{"formula": "SiH₃Cl* → SiH₂Cl* + H* over RuSi(110) in the CsCl structure type, Ru/Si-terminated, carrying 6.2 CO/nm²", "case": "0.97 nm² cell", "xc": "r2SCAN+rVV10//rev-vdW-DF2", "remark": "the same calculation in rev-vdW-DF2 missed its lab check on clean surfaces' barriers", "activation energy of the reverse reaction from the separately adsorbed products [eV]": 1.07, "energy of the activated complex relative to the reactant in the gas phase [eV]": -0.60, "change in apparent activation energy relative to the clean surface, both measured from the gas phase [eV]": 0.87}
{"formula": "the reaction CH3OH* + O* → CH3O* + OH* on Mo(110) precovered with 10.7 O per nm²", "case": "1.12 nm² cell", "xc": "optB88-vdW//rev-vdW-DF2", "remark": "the same calculation in rev-vdW-DF2 missed its lab check on clean surfaces' barriers; the layer rearranges into a lower form than its reference; the layer has a lower arrangement that the search missed; the layer rearranges into a higher form than its reference, and a lower one may exist", "activation energy of the reverse reaction from the separately adsorbed products [eV]": 1.41}
{"formula": "the reaction Si3H8* → SiH3SiHSiH3* + H* on Si-terminated TaSi2(10-12) precovered with 3.9 N(CH3)2 per nm²", "case": "1.53 nm² cell", "xc": "optB88-vdW//rev-vdW-DF2", "remark": "the same calculation in rev-vdW-DF2 missed its lab check on clean surfaces' barriers; the surface itself rearranges; the layer rearranges into a higher form than its reference, and a lower one may exist; an adsorbed state may be short-lived; the saddle has no imaginary mode on a rigid slab; the saddle is mainly another motion than the bond's breaking", "activation energy of the reverse reaction from the separately adsorbed products [eV]": 1.43}
{"formula": "decomposition of SiH₃Cl* to SiH₃* + Cl* over Co/Si-terminated CoSi(100) in the presence of coadsorbed CH₂CHCH₂ (3.4 nm⁻²)", "case": "1.17 nm² cell", "xc": "optB88-vdW//rev-vdW-DF2", "remark": "the same calculation in rev-vdW-DF2 missed its lab check on clean surfaces' barriers; the layer rearranges into a higher form than its reference, and a lower one may exist", "activation energy of the reverse reaction from the separately adsorbed products [eV]": 0.92, "energy of the activated complex relative to the reactant in the gas phase [eV]": -0.19, "change in apparent activation energy relative to the clean surface, both measured from the gas phase [eV]": 0.92}
{"formula": "reaction Ir(cyclo[CCH2CH2CHCHCH2CH2CH])(MeCp)* → Ir(MeCp)* + cyclo[CCH2CH2CHCHCH2CH2CH]* on Ir(111) precovered with 3.7 N per nm²", "case": "1.61 nm² cell", "xc": "RPBE//rev-vdW-DF2", "remark": "DFT didn't follow the whole path", "activation energy of the reverse reaction from the separately adsorbed products [eV]": 2.63}
{"formula": "SiH₂I₂* → SiHI₂* + H* on O-precovered, Si-terminated tetragonal WSi₂(112) (12.9 O/nm²)", "case": "1.24 nm² cell", "xc": "RPBE//rev-vdW-DF2", "remark": "the surface itself rearranges; may include a further rebuilding of the surface", "activation energy of the reverse reaction from the separately adsorbed products [eV]": 1.53, "energy of the activated complex relative to the reactant in the gas phase [eV]": 1.67}
{"formula": "Si₃H₈* → SiH₃SiH₂SiH₂* + H* step on Si-terminated NbSi₂(10-12) at a CH₃ precoverage of 7.8 nm⁻²", "case": "1.53 nm² cell", "xc": "rev-vdW-DF2", "remark": "this method missed its lab check on clean surfaces' barriers; the surface itself rearranges; an adsorbed state may be short-lived; may include a further rebuilding of the surface; getting through the layer probably has a higher barrier; the top lies below the separated reactants or products", "activation energy of the reverse reaction from the separately adsorbed products [eV]": 0.29}
{"formula": "reaction SiH3CH3* → CH3* + SiH3* on Si-terminated IrSi(011) (axes b < a < c) precovered with 2.5 CH2CHCH2 per nm²", "case": "1.57 nm² cell", "xc": "rev-vdW-DF2", "remark": "this method missed its lab check on clean surfaces' barriers; the layer rearranges into a higher form than its reference, and a lower one may exist", "activation energy of the reverse reaction from the separately adsorbed products [eV]": 3.39}
{"formula": "the reaction SiBr4* → SiBr3* + Br* on Si-terminated Mo3Si(110) precovered with 11.8 Si per nm²", "case": "1.35 nm² cell", "xc": "r2SCAN+rVV10//rev-vdW-DF2", "remark": "the same calculation in rev-vdW-DF2 missed its lab check on clean surfaces' barriers; the surface itself rearranges; the saddle is mainly another motion than the bond's breaking", "activation energy of the reverse reaction from the separately adsorbed products [eV]": 1.77}
{"formula": "Si₂H₆* → SiH₃SiH₂* + H* on Rh(111) with 2.5 Me-amd per nm²", "case": "1.57 nm² cell, Me-amd: N,N'-dimethylacetamidinate", "xc": "RPBE//rev-vdW-DF2", "remark": "an adsorbate has partly split; the saddle has no imaginary mode on a rigid slab; the saddle is mainly another motion than the bond's breaking; further bonds break past the saddle", "activation energy of the reverse reaction from the separately adsorbed products [eV]": 3.31}
{"formula": "CuI* dissociation step to Cu* + I* on θ-phase CuAl₂(001), Al termination, 21.9 Cu per nm² precoverage", "case": "1.46 nm² cell", "xc": "rev-vdW-DF2", "remark": "this method missed its lab check on clean surfaces' barriers; the surface itself rearranges; the layer rearranges into a lower form than its reference; the layer has a lower arrangement that the search missed; the barrier may be far too high, as the path may not begin at the reactant's lowest pose; counts from the reactant's rearranged layer; the top may be too high, as its layer is in a higher form than the reactant's; the layer is metastable; the products may have a lower form, or attract; the top lies below the separated reactants or products", "activation energy of the reverse reaction from the separately adsorbed products [eV]": -0.30}
{"formula": "the reaction Si2H6* → SiH3SiH2* + H* on Ru(0001) precovered with 2.5 acac per nm²", "case": "1.59 nm² cell, acac: acetylacetonate", "xc": "rev-vdW-DF2", "remark": "this method missed its lab check on clean surfaces' barriers; an adsorbate has partly split", "activation energy of the reverse reaction from the separately adsorbed products [eV]": 0.05}
{"formula": "the reaction NiCl2* → NiCl* + Cl* on Al/Ni-terminated NiAl(110) precovered with 12.8 H per nm²", "case": "0.94 nm² cell", "xc": "optB88-vdW//rev-vdW-DF2", "remark": "the same calculation in rev-vdW-DF2 missed its lab check on clean surfaces' barriers; the barrier may be too high, as the path starts above the reactants' lowest state; the saddle has no imaginary mode on a rigid slab; the layer rearranges into a higher form than its reference, and a lower one may exist", "activation energy of the reverse reaction from the separately adsorbed products [eV]": 0.52, "energy of the activated complex relative to the reactant in the gas phase [eV]": -2.60, "change in apparent activation energy relative to the clean surface, both measured from the gas phase [eV]": 0.26}
{"formula": "reaction SiCl₃* → SiCl₂* + Cl* on Ni-terminated δ-Ni₂Si(100) (axes b < a < c) precovered with 13.4 Si per nm²", "case": "1.05 nm² cell", "xc": "rev-vdW-DF2", "remark": "this method missed its lab check on clean surfaces' barriers; the surface itself rearranges; the layer rearranges into a higher form than its reference, and a lower one may exist; the barrier may be too high, as the path starts above the reactants' lowest state; the saddle has no imaginary mode on a rigid slab", "activation energy of the reverse reaction from the separately adsorbed products [eV]": 1.26}
{"formula": "reaction Si2H6* → SiH3SiH2* + H* on Si-terminated MnP-type RhSi(011) (axes b < a < c) precovered with 4.4 CH2CHCH2 per nm²", "case": "1.58 nm² cell", "xc": "RPBE//rev-vdW-DF2", "remark": "the layer rearranges into a higher form than its reference, and a lower one may exist; the barrier may be too high, as the path starts above the reactants' lowest state; the saddle is mainly another motion than the bond's breaking", "activation energy of the reverse reaction from the separately adsorbed products [eV]": 2.31}
{"formula": "reaction Si2H6* → 2 SiH3* on Ni/Si-terminated NiSi(111) precovered with 1.9 dmap per nm²", "case": "1.54 nm² cell, dmap: 1-dimethylamino-2-propoxide", "xc": "rev-vdW-DF2", "remark": "this method missed its lab check on clean surfaces' barriers; the layer has a lower arrangement that the search missed", "activation energy of the reverse reaction from the separately adsorbed products [eV]": 1.91, "energy of the activated complex relative to the reactant in the gas phase [eV]": 0.05}
{"formula": "splitting of AlH(CH₃)₂* into AlH(CH₃)* and CH₃* on the aluminum-terminated (100) face of RuAl already carrying 13.0 adsorbed fluorine atoms per square nanometer", "case": "1.07 nm² cell", "xc": "r2SCAN+rVV10//rev-vdW-DF2", "remark": "the same calculation in rev-vdW-DF2 missed its lab check on clean surfaces' barriers; a bond is so stretched that an adsorbate may be little more than its pieces; the layer rearranges into a higher form than its reference, and a lower one may exist; the surface itself rearranges; the barrier may be too high, as the path starts above the reactants' lowest state; the saddle has no imaginary mode on a rigid slab; the saddle is mainly another motion than the bond's breaking", "activation energy of the reverse reaction from the separately adsorbed products [eV]": 3.31}
{"formula": "reaction SiHCl3* → SiHCl2* + Cl* on Si-terminated tetragonal MoSi2(112) precovered with 3.6 (Cp) per nm²", "case": "1.65 nm² cell", "xc": "optB88-vdW//rev-vdW-DF2", "remark": "the same calculation in rev-vdW-DF2 missed its lab check on clean surfaces' barriers; the layer rearranges into a higher form than its reference, and a lower one may exist; the barrier may be too high, as the path starts above the reactants' lowest state; the search may have missed a lower arrangement of the layer; DFT didn't follow the whole path", "activation energy of the reverse reaction from the separately adsorbed products [eV]": 1.77}
{"formula": "HCl* decomposition into Cl* + H* on aluminum/iridium-terminated IrAl(110) with 7.8 Cl per nm² already adsorbed", "case": "1.02 nm² cell", "xc": "RPBE//rev-vdW-DF2", "remark": "the layer rearranges into a higher form than its reference, and a lower one may exist; the barrier may be too high, as the path starts above the reactants' lowest state", "activation energy of the reverse reaction from the separately adsorbed products [eV]": 0.71}
{"formula": "reaction Ti(cyclo[CCHCHCHCH])* → Ti* + cyclo[CCHCHCHCH]* on Al-terminated γ-TiAl(110) precovered with 15.3 Al per nm²", "case": "1.37 nm² cell", "xc": "r2SCAN+rVV10//rev-vdW-DF2", "remark": "the same calculation in rev-vdW-DF2 missed its lab check on clean surfaces' barriers; the energy of spin polarization is rev-vdW-DF2's; the barrier may be far too high, as the path may not begin at the reactant's lowest pose; only an estimate, as no saddle converged; the slab's lower magnetic state isn't used", "activation energy of the reverse reaction from the separately adsorbed products [eV]": 0.22}
{"formula": "reaction Si2H6* → 2 SiH3* on Si-terminated PtSi(011) (axes b < a < c) precovered with 15.8 Si per nm²", "case": "1.58 nm² cell", "xc": "optB88-vdW//rev-vdW-DF2", "remark": "the same calculation in rev-vdW-DF2 missed its lab check on clean surfaces' barriers; the surface itself rearranges; the layer rearranges into a lower form than its reference; the search may have missed a lower arrangement of the layer", "activation energy of the reverse reaction from the separately adsorbed products [eV]": 2.71}
{"formula": "reaction Al(C2H5)* → Al* + C2H5* on Al-terminated Al3Ti(110) precovered with 10.7 C per nm²", "case": "1.4 nm² cell", "xc": "optB88-vdW//rev-vdW-DF2", "remark": "the same calculation in rev-vdW-DF2 missed its lab check on clean surfaces' barriers; the surface itself rearranges; the layer rearranges into a lower form than its reference; the layer has a lower arrangement that the search missed; may include a further rebuilding of the surface", "activation energy of the reverse reaction from the separately adsorbed products [eV]": 0.72}